trigonal tungsten sulfoselenide (space group P-3m1) was studied in r²SCAN+rVV10, where its bulk modulus equals 56 GPa.